Relaxed structures from a DFT study of these cases:
- the reaction MoCl5 → MoCl4* + Cl* at a full inhibitor layer of (dimethylamino)trimethylsilane (bound by SiMe3(NMe2) → SiC3H9* + C2H6N*; 1.2 per nm²) on W(110), with half a layer of O in threefold hollows (2×1)
- MoCl5 adsorbed on a full inhibitor layer of (dimethylamino)trimethylsilane (bound by SiMe3(NMe2) → SiC3H9* + C2H6N*; 1.2 per nm²), less one molecule per cell, on W(110), with half a layer of O in threefold hollows (2×1)
- the reaction MoCl5 → MoCl4* + Cl* at a full inhibitor layer of (dimethylamino)trimethylsilane (bound by SiMe3(NMe2) → SiC3H9* + C2H6N*; 1.2 per nm²), less one molecule per cell, on W(110), with half a layer of O in threefold hollows (2×1)

They can include metastable forms and reference structures, such as a clean host or a free molecule. Learned potentials proposed many of the starting structures, and made any amorphous part.

A slab (C10Cl5H30MoN2O12Si2W96, net moment 2 μB), relaxed in r2SCAN+rVV10 with the first 48 atoms held:
158
Lattice="13.7798 0 0 -3.9889 12.308 0 0 0 27.5" pbc="T T F"
W 4.714 0.513 6
W 11.604 0.513 6
W 0.363 1.538 6
W 7.253 1.538 6
W 2.901 2.564 6
W 9.791 2.564 6
W 5.439 3.59 6
W 12.329 3.59 6
W 1.088 4.615 6
W 7.978 4.615 6
W 3.626 5.641 6
W 10.516 5.641 6
W -0.725 6.667 6
W 6.165 6.667 6
W 1.813 7.692 6
W 8.703 7.692 6
W -2.538 8.718 6
W 4.351 8.718 6
W 0 9.744 6
W 6.89 9.744 6
W 2.538 10.77 6
W 9.428 10.77 6
W -1.813 11.795 6
W 5.077 11.795 6
W 0 0 8.235
W 6.89 0 8.235
W 2.538 1.026 8.235
W 9.428 1.026 8.235
W 5.077 2.051 8.235
W 11.967 2.051 8.235
W 0.725 3.077 8.235
W 7.615 3.077 8.235
W 3.264 4.103 8.235
W 10.154 4.103 8.235
W -1.088 5.128 8.235
W 5.802 5.128 8.235
W 1.45 6.154 8.235
W 8.34 6.154 8.235
W 3.989 7.18 8.235
W 10.879 7.18 8.235
W -0.363 8.205 8.235
W 6.527 8.205 8.235
W 2.176 9.231 8.235
W 9.066 9.231 8.235
W -2.176 10.257 8.235
W 4.714 10.257 8.235
W 0.363 11.282 8.235
W 7.253 11.282 8.235
W 11.588 0.518 10.441
W 1.074 4.617 10.442
W -0.737 6.666 10.437
W 4.69 0.523 10.46
W 0.365 1.541 10.488
W 7.233 1.554 10.502
W 2.905 2.562 10.484
W 9.77 2.571 10.456
W 5.435 3.591 10.501
W 12.322 3.592 10.489
W 7.955 4.623 10.46
W 10.492 5.641 10.495
W 3.619 5.657 10.49
W 6.151 6.682 10.472
W 1.809 7.7 10.494
W 8.683 7.686 10.507
W -2.564 8.715 10.46
W 4.34 8.725 10.461
W 6.885 9.749 10.505
W -0.02 9.752 10.48
W 2.53 10.784 10.462
W 9.425 10.764 10.477
W -1.825 11.792 10.497
W 5.07 11.803 10.499
W 6.745 0.06 12.626
W 13.662 0.084 12.628
W 11.838 2.092 12.649
W 3.119 4.181 12.624
W 1.307 6.189 12.638
W -0.465 8.237 12.627
W 9.46 1.015 12.698
W 0.749 3.055 12.69
W 7.615 3.057 12.692
W 10.027 4.156 12.663
W -1.038 5.101 12.7
W 5.804 5.091 12.694
W 8.256 6.178 12.704
W 10.919 7.136 12.663
W 3.989 7.177 12.713
W 6.39 8.268 12.691
W 2.203 9.19 12.688
W -2.274 10.263 12.745
W 4.597 10.276 12.683
W 0.391 11.233 12.669
W 7.265 11.277 12.681
W 2.6 1.013 12.781
W 5.01 2.036 12.788
W 9.117 9.224 12.785
O -0.919 3.372 13.844
O 11.107 5.421 13.845
O 4.17 5.465 13.833
O 0.575 9.541 13.834
O 0.917 1.396 13.864
O 6.046 3.444 13.907
O 9.354 7.453 13.864
O 7.433 9.625 13.866
O -1.202 11.534 13.889
O 5.616 11.594 13.852
O 7.973 1.372 14.126
O 2.379 7.449 14.096
N 3.817 1.673 14.544
N 10.318 9.971 14.511
H 2.679 3.475 14.733
H 9.114 11.743 14.682
Cl 6.855 6.539 14.826
H -2.441 8.18 15.089
H 0.847 12.18 15.08
C 3.298 2.785 15.335
C 9.813 11.113 15.274
C 4.314 0.709 15.544
C -2.826 9.102 15.522
H -3.147 11.746 15.628
H 10.751 0.889 15.703
H 10.469 2.643 15.747
Si 8.305 1.4 15.817
H 4.115 3.361 15.781
Si 2.326 7.475 15.826
H 3.867 9.39 15.864
H 2.957 11.629 15.948
H 1.5 5.149 16
H -0.118 7.822 16.012
H 4.747 7.869 16.007
H -1.987 9.638 15.981
H 3.482 0.311 16.135
C 10.121 1.677 16.122
H 2.624 2.428 16.122
H 7.708 3.76 16.055
H 9.208 10.774 16.121
H 5.016 1.208 16.216
H 3.267 5.239 16.203
H 0.727 9.359 16.228
C 3.847 8.399 16.322
H 10.229 8.839 16.297
H 6.304 2.782 16.429
C 2.323 5.727 16.431
C 0.774 8.291 16.435
C 7.385 2.834 16.536
H 4.625 11.36 16.453
C 3.792 12.063 16.504
Cl 9.55 5.796 16.706
Cl 7.348 9.01 17.055
H 10.27 1.679 17.208
Mo 7.667 6.808 17.428
H 3.897 8.526 17.407
H 2.192 5.733 17.518
H 0.74 8.14 17.519
H 7.623 2.914 17.601
H 3.488 12.156 17.55
Cl 5.78 5.629 17.834
Cl 8.311 7.009 19.6

A slab (C10Cl5H30MoN2O12Si2W96, net moment 2 μB), relaxed in r2SCAN+rVV10 with the first 48 atoms held:
158
Lattice="13.7798 0 0 -3.9889 12.308 0 0 0 27.5" pbc="T T F"
W 4.714 0.513 6
W 11.604 0.513 6
W 0.363 1.538 6
W 7.253 1.538 6
W 2.901 2.564 6
W 9.791 2.564 6
W 5.439 3.59 6
W 12.329 3.59 6
W 1.088 4.615 6
W 7.978 4.615 6
W 3.626 5.641 6
W 10.516 5.641 6
W -0.725 6.667 6
W 6.165 6.667 6
W 1.813 7.692 6
W 8.703 7.692 6
W -2.538 8.718 6
W 4.351 8.718 6
W 0 9.744 6
W 6.89 9.744 6
W 2.538 10.77 6
W 9.428 10.77 6
W -1.813 11.795 6
W 5.077 11.795 6
W 0 0 8.235
W 6.89 0 8.235
W 2.538 1.026 8.235
W 9.428 1.026 8.235
W 5.077 2.051 8.235
W 11.967 2.051 8.235
W 0.725 3.077 8.235
W 7.615 3.077 8.235
W 3.264 4.103 8.235
W 10.154 4.103 8.235
W -1.088 5.128 8.235
W 5.802 5.128 8.235
W 1.45 6.154 8.235
W 8.34 6.154 8.235
W 3.989 7.18 8.235
W 10.879 7.18 8.235
W -0.363 8.205 8.235
W 6.527 8.205 8.235
W 2.176 9.231 8.235
W 9.066 9.231 8.235
W -2.176 10.257 8.235
W 4.714 10.257 8.235
W 0.363 11.282 8.235
W 7.253 11.282 8.235
W 11.59 0.516 10.442
W 1.075 4.618 10.441
W -0.738 6.666 10.434
W 4.691 0.522 10.462
W 0.365 1.542 10.487
W 7.232 1.552 10.503
W 2.906 2.562 10.484
W 9.77 2.57 10.455
W 5.433 3.591 10.505
W 12.322 3.59 10.487
W 7.954 4.621 10.463
W 10.49 5.642 10.494
W 3.622 5.657 10.491
W 6.153 6.68 10.477
W 1.809 7.701 10.495
W 8.686 7.685 10.508
W -2.565 8.717 10.459
W 4.339 8.724 10.462
W 6.886 9.745 10.506
W -0.022 9.754 10.481
W 2.529 10.783 10.463
W 9.427 10.764 10.477
W -1.823 11.793 10.497
W 5.07 11.802 10.497
W 6.744 0.058 12.632
W 13.664 0.083 12.629
W 11.84 2.093 12.65
W 3.121 4.183 12.622
W 1.304 6.191 12.633
W -0.467 8.238 12.623
W 9.461 1.014 12.695
W 0.749 3.06 12.687
W 7.614 3.052 12.696
W 10.024 4.152 12.659
W -1.042 5.1 12.69
W 5.806 5.094 12.709
W 8.255 6.172 12.719
W 10.917 7.138 12.663
W 3.995 7.181 12.72
W 6.397 8.269 12.685
W 2.204 9.193 12.695
W -2.274 10.268 12.745
W 4.596 10.278 12.68
W 0.39 11.236 12.675
W 7.269 11.277 12.679
W 2.597 1.018 12.781
W 5.008 2.042 12.793
W 9.122 9.226 12.785
O -0.918 3.378 13.841
O 11.111 5.423 13.839
O 4.163 5.467 13.839
O 0.562 9.535 13.833
O 5.623 11.591 13.846
O 0.914 1.403 13.862
O 6.048 3.437 13.915
O 9.354 7.459 13.868
O 7.431 9.617 13.86
O -1.2 11.544 13.894
O 7.971 1.346 14.126
O 2.374 7.464 14.094
N 3.795 1.718 14.546
N 10.324 9.977 14.515
H 2.61 3.489 14.704
H 9.119 11.747 14.684
Cl 6.92 6.407 14.885
H -2.448 8.179 15.104
H 0.824 12.234 15.107
C 3.261 2.837 15.319
C 9.82 11.12 15.277
C -2.802 9.119 15.524
C 4.291 0.768 15.56
H -3.141 11.754 15.629
H 10.773 0.746 15.694
H 10.542 2.508 15.716
H 4.062 3.454 15.741
Si 8.341 1.336 15.812
Si 2.251 7.423 15.821
H 1.676 4.998 15.89
H 0.22 5.997 15.882
H -1.943 9.653 15.948
H 4.588 8.161 16.03
C 10.167 1.557 16.103
H 2.605 2.478 16.12
H 7.833 3.712 16.087
H 1.896 9.854 16.123
H 9.215 10.783 16.125
H 4.323 11.186 16.059
H 3.458 0.377 16.155
H 4.99 1.28 16.227
H 4.465 6.411 16.215
H 0.359 8.994 16.244
C 1.243 5.926 16.263
H 10.275 8.89 16.331
H 6.393 2.78 16.448
H 2.712 11.862 16.354
C 3.982 7.356 16.455
C 1.419 8.942 16.484
C 3.78 12.02 16.506
C 7.476 2.791 16.555
Cl 9.767 5.769 16.616
Cl 7.337 8.973 16.957
H 10.317 1.57 17.188
H 1.183 5.854 17.354
Mo 7.962 6.848 17.427
H 3.988 7.479 17.541
H 7.718 2.849 17.619
H 1.53 8.915 17.574
H 3.963 12.005 17.585
Cl 6.33 5.518 18.217
Cl 8.896 7.353 19.443

A slab (C10Cl5H30MoN2O12Si2W96, net moment 2 μB), relaxed in r2SCAN+rVV10 with the first 48 atoms held:
158
Lattice="13.7798 0 0 -3.9889 12.308 0 0 0 27.5" pbc="T T F"
W 4.714 0.513 6
W 11.604 0.513 6
W 0.363 1.538 6
W 7.253 1.538 6
W 2.901 2.564 6
W 9.791 2.564 6
W 5.439 3.59 6
W 12.329 3.59 6
W 1.088 4.615 6
W 7.978 4.615 6
W 3.626 5.641 6
W 10.516 5.641 6
W -0.725 6.667 6
W 6.165 6.667 6
W 1.813 7.692 6
W 8.703 7.692 6
W -2.538 8.718 6
W 4.351 8.718 6
W 0 9.744 6
W 6.89 9.744 6
W 2.538 10.77 6
W 9.428 10.77 6
W -1.813 11.795 6
W 5.077 11.795 6
W 0 0 8.235
W 6.89 0 8.235
W 2.538 1.026 8.235
W 9.428 1.026 8.235
W 5.077 2.051 8.235
W 11.967 2.051 8.235
W 0.725 3.077 8.235
W 7.615 3.077 8.235
W 3.264 4.103 8.235
W 10.154 4.103 8.235
W -1.088 5.128 8.235
W 5.802 5.128 8.235
W 1.45 6.154 8.235
W 8.34 6.154 8.235
W 3.989 7.18 8.235
W 10.879 7.18 8.235
W -0.363 8.205 8.235
W 6.527 8.205 8.235
W 2.176 9.231 8.235
W 9.066 9.231 8.235
W -2.176 10.257 8.235
W 4.714 10.257 8.235
W 0.363 11.282 8.235
W 7.253 11.282 8.235
W 11.589 0.518 10.441
W 1.075 4.616 10.438
W -0.739 6.667 10.433
W 4.691 0.52 10.463
W 0.366 1.541 10.487
W 7.233 1.553 10.503
W 2.906 2.56 10.483
W 9.77 2.571 10.454
W 5.435 3.59 10.501
W 12.322 3.591 10.486
W 7.955 4.625 10.461
W 10.49 5.643 10.493
W 3.621 5.656 10.488
W 6.152 6.682 10.474
W 1.81 7.702 10.493
W 8.683 7.687 10.507
W -2.565 8.717 10.46
W 4.34 8.725 10.464
W 6.885 9.747 10.506
W -0.02 9.752 10.485
W 2.53 10.784 10.466
W 9.426 10.765 10.477
W -1.823 11.791 10.499
W 5.069 11.802 10.499
W 6.745 0.056 12.631
W 13.664 0.084 12.628
W 11.838 2.093 12.646
W 3.12 4.18 12.619
W 1.307 6.184 12.623
W -0.468 8.234 12.624
W 9.461 1.017 12.696
W 0.749 3.055 12.686
W 7.617 3.057 12.692
W 10.026 4.158 12.657
W -1.041 5.1 12.688
W 5.808 5.093 12.697
W 8.254 6.179 12.713
W 10.917 7.138 12.661
W 3.994 7.179 12.718
W 6.394 8.266 12.694
W 2.2 9.189 12.695
W -2.273 10.268 12.748
W 4.596 10.28 12.683
W 0.393 11.229 12.68
W 7.267 11.279 12.679
W 2.601 1.015 12.786
W 5.012 2.041 12.79
W 9.119 9.228 12.783
O -0.917 3.378 13.838
O 11.112 5.423 13.839
O 4.168 5.459 13.824
O 0.916 1.4 13.863
O 6.046 3.443 13.906
O 9.353 7.461 13.865
O 0.567 9.52 13.851
O 7.433 9.624 13.86
O -1.197 11.539 13.898
O 5.621 11.597 13.85
O 7.997 1.398 14.139
O 2.377 7.436 14.088
N 3.81 1.701 14.547
N 10.315 9.983 14.515
H 2.646 3.491 14.745
H 9.114 11.758 14.675
Cl 6.872 6.486 14.867
H -2.508 8.166 15.115
H 0.871 12.226 15.084
C 3.288 2.813 15.34
C 9.808 11.127 15.273
C 4.331 0.75 15.549
C -2.818 9.125 15.526
H 10.844 1.018 15.636
H -3.155 11.76 15.632
H 10.547 2.77 15.661
H -0.374 7.404 15.668
Si 8.393 1.501 15.815
H 4.105 3.402 15.768
H 0.27 5.76 15.768
Si 2.115 7.439 15.797
H -1.932 9.635 15.926
H 7.765 3.866 16.02
H 3.246 9.602 15.962
C 10.215 1.806 16.056
H 2.635 2.446 16.141
C 0.405 6.787 16.121
H 1.497 9.822 16.11
H 9.194 10.792 16.115
H 3.513 0.347 16.154
H 5.036 1.267 16.207
H 3.301 5.319 16.308
H 4.401 6.691 16.33
H 4.622 11.41 16.288
H 2.921 11.889 16.327
H 6.39 2.865 16.45
H 10.268 8.931 16.351
C 2.333 9.178 16.385
C 7.473 2.941 16.521
Cl 9.712 5.908 16.632
C 3.392 6.367 16.587
C 3.932 12.199 16.593
Cl 7.127 9.071 16.914
H 10.39 1.824 17.139
H 0.237 6.786 17.203
Mo 7.896 6.998 17.417
H 2.444 9.19 17.473
H 7.742 3.041 17.577
H 3.287 6.443 17.674
H 3.976 12.286 17.683
Cl 6.307 5.646 18.243
Cl 8.843 7.597 19.399

A slab (C10Cl5H30MoN2O12Si2W96, net moment 2.2 μB), relaxed in r2SCAN+rVV10 with the first 48 atoms held:
158
Lattice="13.7798 0 0 -3.9889 12.308 0 0 0 27.5" pbc="T T F"
W 4.714 0.513 6
W 11.604 0.513 6
W 0.363 1.538 6
W 7.253 1.538 6
W 2.901 2.564 6
W 9.791 2.564 6
W 5.439 3.59 6
W 12.329 3.59 6
W 1.088 4.615 6
W 7.978 4.615 6
W 3.626 5.641 6
W 10.516 5.641 6
W -0.725 6.667 6
W 6.165 6.667 6
W 1.813 7.692 6
W 8.703 7.692 6
W -2.538 8.718 6
W 4.351 8.718 6
W 0 9.744 6
W 6.89 9.744 6
W 2.538 10.77 6
W 9.428 10.77 6
W -1.813 11.795 6
W 5.077 11.795 6
W 0 0 8.235
W 6.89 0 8.235
W 2.538 1.026 8.235
W 9.428 1.026 8.235
W 5.077 2.051 8.235
W 11.967 2.051 8.235
W 0.725 3.077 8.235
W 7.615 3.077 8.235
W 3.264 4.103 8.235
W 10.154 4.103 8.235
W -1.088 5.128 8.235
W 5.802 5.128 8.235
W 1.45 6.154 8.235
W 8.34 6.154 8.235
W 3.989 7.18 8.235
W 10.879 7.18 8.235
W -0.363 8.205 8.235
W 6.527 8.205 8.235
W 2.176 9.231 8.235
W 9.066 9.231 8.235
W -2.176 10.257 8.235
W 4.714 10.257 8.235
W 0.363 11.282 8.235
W 7.253 11.282 8.235
W 11.588 0.51 10.444
W 9.769 2.563 10.446
W 7.954 4.617 10.441
W 6.149 6.679 10.444
W 4.336 8.729 10.45
W 4.69 0.529 10.46
W 0.368 1.539 10.494
W 7.228 1.552 10.501
W 2.905 2.57 10.492
W 5.434 3.598 10.502
W 12.322 3.582 10.477
W 1.075 4.623 10.463
W 10.508 5.639 10.479
W 3.608 5.659 10.499
W -0.733 6.669 10.462
W 1.802 7.7 10.522
W 8.688 7.687 10.482
W -2.558 8.715 10.471
W 6.89 9.747 10.492
W -0.024 9.756 10.494
W 2.524 10.786 10.464
W 9.43 10.76 10.482
W -1.822 11.791 10.505
W 5.067 11.803 10.496
W 6.748 0.065 12.629
W 13.661 0.08 12.636
W 11.831 2.097 12.632
W 10.011 4.142 12.636
W 8.208 6.203 12.632
W 6.419 8.276 12.648
W 9.456 1.022 12.701
W 0.741 3.051 12.698
W 7.618 3.057 12.693
W 3.129 4.195 12.652
W -1.081 5.095 12.699
W 5.835 5.096 12.688
W 1.361 6.154 12.711
W 10.854 7.134 12.666
W 4.051 7.187 12.692
W -0.491 8.225 12.68
W 2.208 9.187 12.691
W 4.594 10.303 12.661
W 0.395 11.232 12.677
W 7.263 11.271 12.687
W 2.6 1.018 12.787
W 5.009 2.046 12.796
W 9.11 9.224 12.794
W -2.272 10.238 12.771
O -0.915 3.356 13.844
O 11.028 5.411 13.815
O 0.913 1.386 13.868
O 6.042 3.465 13.91
O 4.241 5.489 13.853
O 9.237 7.408 13.869
O 0.6 9.569 13.854
O 7.402 9.58 13.874
O -1.205 11.537 13.896
O 5.624 11.603 13.855
O 7.978 1.401 14.148
O 2.59 7.577 14.138
N 3.8 1.716 14.546
N 10.295 9.934 14.533
H 2.639 3.518 14.727
Cl -0.102 6.494 14.715
H 9.137 11.733 14.723
H -2.498 8.113 15.078
H 0.825 12.229 15.112
C 3.287 2.843 15.322
C 9.78 11.055 15.32
C -2.906 9.014 15.533
C 4.301 0.771 15.562
H 4.862 9.25 15.591
H 10.756 0.863 15.734
H 10.562 2.623 15.659
H 4.106 3.434 15.739
H 5.388 7.567 15.713
H -3.185 11.648 15.747
Si 8.336 1.503 15.828
Si 2.903 7.696 15.834
H 7.83 3.907 16.021
C 10.168 1.706 16.104
H 2.631 2.497 16.129
C 4.653 8.292 16.073
H -2.092 9.518 16.066
H 1.839 9.908 16.089
H 9.122 10.695 16.118
H 3.472 0.391 16.168
H 5.01 1.287 16.218
H 10.105 8.707 16.249
H 4.373 11.389 16.216
H 1.896 5.446 16.314
H 6.4 2.97 16.436
H 3.666 5.445 16.407
H 2.728 12.007 16.396
C 7.485 2.999 16.523
H 0.684 8.634 16.475
C 2.768 6.022 16.626
C 1.727 8.933 16.565
C 3.778 12.221 16.597
Cl -0.141 3.299 16.889
Cl 10.413 5.501 16.868
H 4.818 8.421 17.149
H 10.327 1.771 17.188
H 7.75 3.086 17.581
H 1.963 9.04 17.628
H 2.7 6.155 17.709
H 3.908 12.264 17.682
Mo -1.529 4.745 17.929
Cl -0.416 6.601 18.556
Cl 11.583 3.662 19.782

A slab (C10Cl5H30MoN2O12Si2W96, net moment 1.2 μB), relaxed in r2SCAN+rVV10 with the first 48 atoms held:
158
Lattice="13.7798 0 0 -3.9889 12.308 0 0 0 27.5" pbc="T T F"
W 4.714 0.513 6
W 11.604 0.513 6
W 0.363 1.538 6
W 7.253 1.538 6
W 2.901 2.564 6
W 9.791 2.564 6
W 5.439 3.59 6
W 12.329 3.59 6
W 1.088 4.615 6
W 7.978 4.615 6
W 3.626 5.641 6
W 10.516 5.641 6
W -0.725 6.667 6
W 6.165 6.667 6
W 1.813 7.692 6
W 8.703 7.692 6
W -2.538 8.718 6
W 4.351 8.718 6
W 0 9.744 6
W 6.89 9.744 6
W 2.538 10.77 6
W 9.428 10.77 6
W -1.813 11.795 6
W 5.077 11.795 6
W 0 0 8.235
W 6.89 0 8.235
W 2.538 1.026 8.235
W 9.428 1.026 8.235
W 5.077 2.051 8.235
W 11.967 2.051 8.235
W 0.725 3.077 8.235
W 7.615 3.077 8.235
W 3.264 4.103 8.235
W 10.154 4.103 8.235
W -1.088 5.128 8.235
W 5.802 5.128 8.235
W 1.45 6.154 8.235
W 8.34 6.154 8.235
W 3.989 7.18 8.235
W 10.879 7.18 8.235
W -0.363 8.205 8.235
W 6.527 8.205 8.235
W 2.176 9.231 8.235
W 9.066 9.231 8.235
W -2.176 10.257 8.235
W 4.714 10.257 8.235
W 0.363 11.282 8.235
W 7.253 11.282 8.235
W 4.69 0.538 10.446
W 11.585 0.507 10.444
W 9.774 2.568 10.448
W 1.083 4.601 10.449
W 7.936 4.622 10.449
W -0.718 6.67 10.449
W 0.372 1.522 10.472
W 7.236 1.563 10.493
W 2.91 2.562 10.503
W 5.426 3.606 10.501
W 12.328 3.573 10.47
W 3.609 5.646 10.533
W 10.505 5.641 10.459
W 6.125 6.682 10.499
W 1.816 7.699 10.525
W 8.687 7.694 10.491
W -2.548 8.71 10.462
W 4.332 8.725 10.461
W 6.882 9.744 10.502
W -0.013 9.756 10.485
W 2.531 10.791 10.452
W 9.426 10.752 10.476
W -1.817 11.79 10.503
W 5.081 11.81 10.485
W 6.762 0.038 12.552
W 13.68 0.065 12.605
W 11.841 2.082 12.632
W 10.037 4.179 12.604
W 8.273 6.185 12.629
W 10.919 7.133 12.65
W 4.636 10.336 12.625
W 9.474 1.08 12.743
W 0.774 3.011 12.716
W 7.623 3.066 12.692
W 3.121 4.176 12.668
W -1.068 5.056 12.659
W 1.325 6.081 12.719
W -0.433 8.194 12.684
W 6.36 8.261 12.714
W 2.216 9.258 12.691
W 0.389 11.256 12.659
W 7.269 11.268 12.689
W 2.652 1.01 12.808
W 5.065 2.038 12.795
W 5.812 5.138 12.78
W 3.924 7.306 12.822
W 9.111 9.215 12.783
W -2.263 10.219 12.76
O 0.933 1.304 13.833
O 11.103 5.438 13.793
O 9.322 7.416 13.836
O 0.596 9.627 13.837
O 5.606 11.644 13.835
O -0.933 3.334 13.897
O 6.106 3.465 13.94
O 6.807 6.598 13.903
O 7.431 9.605 13.885
O -1.221 11.513 13.875
O 8.329 1.82 14.317
O 3.045 8.342 14.421
N 10.302 9.93 14.513
N 3.966 1.523 14.564
Cl 4.205 5.53 14.56
H 9.123 11.722 14.7
Cl 0.375 6.985 14.812
H 1.056 11.997 14.909
H 2.849 3.266 14.987
H -2.453 8.126 15.076
Mo 0.273 4.486 15.224
C 9.774 11.05 15.296
C 4.51 0.476 15.452
C 3.503 2.554 15.493
H 9.598 4.64 15.451
C -2.887 9.021 15.52
H 3.487 11.272 15.561
H 11.215 1.916 15.726
H 7.844 4.595 15.745
H -3.201 11.657 15.719
H 5.081 10.547 15.786
Si 8.758 2.297 15.901
H 4.35 3.098 15.926
H 3.708 0.008 16.03
C 8.805 4.152 16.017
Si 3.301 8.805 16.038
H 5.229 0.93 16.134
H -2.09 9.547 16.058
C 4.044 10.511 16.115
H 9.12 10.685 16.095
H 10.355 0.425 16.161
H 10.124 8.702 16.23
C 10.387 1.507 16.312
H 2.901 2.118 16.293
H 5.459 7.593 16.271
Cl 0.277 2.444 16.38
H 0.944 9.463 16.42
Cl -1.603 5.054 16.482
Cl 1.891 5.178 16.772
C 4.542 7.69 16.859
H 6.53 2.333 16.959
C 1.697 8.901 16.977
H 7.213 0.694 17.063
C 7.446 1.756 17.103
H 8.998 4.397 17.068
H 4.16 6.696 17.086
H 1.286 7.927 17.235
H 4.027 10.797 17.172
H 10.633 1.701 17.36
H 4.813 8.166 17.807
H 1.899 9.44 17.909
H 7.809 1.977 18.111

A slab (C5Cl5H15MoNO12SiW96, net moment 1.6 μB), relaxed in r2SCAN+rVV10 with the first 48 atoms held:
136
Lattice="13.7798 0 0 -3.9889 12.308 0 0 0 25" pbc="T T F"
W 4.714 0.513 6
W 11.604 0.513 6
W 0.363 1.538 6
W 7.253 1.538 6
W 2.901 2.564 6
W 9.791 2.564 6
W 5.439 3.59 6
W 12.329 3.59 6
W 1.088 4.615 6
W 7.978 4.615 6
W 3.626 5.641 6
W 10.516 5.641 6
W -0.725 6.667 6
W 6.165 6.667 6
W 1.813 7.692 6
W 8.703 7.692 6
W -2.538 8.718 6
W 4.351 8.718 6
W 0 9.744 6
W 6.89 9.744 6
W 2.538 10.77 6
W 9.428 10.77 6
W -1.813 11.795 6
W 5.077 11.795 6
W 0 0 8.235
W 6.89 0 8.235
W 2.538 1.026 8.235
W 9.428 1.026 8.235
W 5.077 2.051 8.235
W 11.967 2.051 8.235
W 0.725 3.077 8.235
W 7.615 3.077 8.235
W 3.264 4.103 8.235
W 10.154 4.103 8.235
W -1.088 5.128 8.235
W 5.802 5.128 8.235
W 1.45 6.154 8.235
W 8.34 6.154 8.235
W 3.989 7.18 8.235
W 10.879 7.18 8.235
W -0.363 8.205 8.235
W 6.527 8.205 8.235
W 2.176 9.231 8.235
W 9.066 9.231 8.235
W -2.176 10.257 8.235
W 4.714 10.257 8.235
W 0.363 11.282 8.235
W 7.253 11.282 8.235
W 11.592 0.508 10.441
W -0.741 6.666 10.437
W 4.711 0.508 10.47
W 0.36 1.54 10.482
W 7.237 1.544 10.492
W 2.894 2.575 10.472
W 9.77 2.561 10.455
W 5.424 3.607 10.502
W 12.339 3.59 10.483
W 1.1 4.62 10.479
W 7.959 4.612 10.474
W 10.503 5.639 10.496
W 3.609 5.664 10.499
W 6.144 6.685 10.456
W 1.805 7.706 10.501
W 8.681 7.681 10.489
W -2.568 8.717 10.471
W 4.333 8.745 10.454
W -0.029 9.75 10.497
W 6.887 9.743 10.498
W 2.516 10.784 10.47
W 9.42 10.75 10.464
W -1.818 11.793 10.489
W 5.049 11.805 10.506
W 13.65 0.032 12.6
W 11.861 2.109 12.65
W 10.112 4.105 12.639
W 1.308 6.223 12.625
W -0.463 8.236 12.643
W 6.79 0.063 12.74
W 2.543 0.965 12.693
W 9.464 1.019 12.686
W 4.93 2.1 12.689
W 0.758 3.062 12.728
W -1.023 5.111 12.691
W 5.742 5.166 12.65
W 8.168 6.193 12.695
W 10.899 7.12 12.677
W 4.003 7.214 12.704
W 6.422 8.269 12.67
W 2.182 9.236 12.691
W 4.578 10.324 12.672
W 0.375 11.259 12.738
W 7.271 11.256 12.687
W 7.62 3.091 12.767
W 3.194 4.08 12.787
W 9.101 9.185 12.796
W -2.302 10.262 12.758
O 0.888 1.302 13.81
O 11.141 5.437 13.834
O 5.636 11.61 13.845
O 7.944 1.393 13.891
O -0.898 3.374 13.854
O 8.641 4.533 13.875
O 4.21 5.582 13.859
O 9.274 7.42 13.876
O 0.541 9.509 13.872
O 7.389 9.559 13.88
O -1.253 11.574 13.876
O 2.438 7.525 14.081
N 10.279 9.931 14.511
Cl 6.149 3.643 14.68
H 9.051 11.684 14.705
Cl 5.517 0.165 14.953
Cl 2.128 3.854 15.05
H -2.389 8.178 15.049
Mo 3.997 2.259 15.179
C 9.686 11.009 15.312
C -2.873 9.039 15.512
Si 2.435 7.652 15.824
H 3.564 9.872 15.831
H -3.32 11.616 15.786
H 0.528 6.045 15.987
H -0.017 7.732 15.987
H 1.81 10.048 16.008
H 4.803 7.029 16.133
H -2.113 9.602 16.063
H 9.008 10.593 16.064
H 10.149 8.666 16.207
Cl 2.561 0.861 16.338
C 0.758 7.05 16.347
C 2.666 9.434 16.276
H 3.788 5.617 16.429
C 3.847 6.696 16.545
Cl 4.789 2.997 17.289
H 0.701 7.028 17.439
H 2.789 9.489 17.362
H 3.861 6.916 17.618
